{"compound": "monoclinic LaAu2(SO4)4", "space_group": "C2/m, #12", "method": "r²SCAN", "valence band effective density of states Nv at room temperature [cm⁻³]": 1.8e+20, "valence-band separation Ev1 − Ev2 within the VBM spin channel [eV]": 1.39, "ΔE to VB top of opposite spin [eV]": 1.43}
{"compound": "monoclinic Li2Mn(CO3)(PO4)", "space_group": "P21/m, #11", "method": "r2SCAN+U", "valence band effective density of states Nv at room temperature [cm⁻³]": 6.2e+20, "valence-band separation Ev1 − Ev2 within the VBM spin channel [eV]": 0.00, "ΔE to VB top of opposite spin [eV]": 0.87}
{"compound": "monoclinic Na2Ni(PO4)F", "space_group": "P21/c, #14", "method": "r2SCAN+U", "valence band effective density of states Nv at room temperature [cm⁻³]": 1.5e+20, "valence-band separation Ev1 − Ev2 within the VBM spin channel [eV]": 0.00, "ΔE to VB top of opposite spin [eV]": 0.24}
{"compound": "rhombohedral La2CuCoO6", "space_group": "R-3, #148", "method": "r2SCAN+U", "valence band effective density of states Nv at room temperature [cm⁻³]": 5.9e+19, "valence-band separation Ev1 − Ev2 within the VBM spin channel [eV]": 0.03, "ΔE to VB top of opposite spin [eV]": 0.12}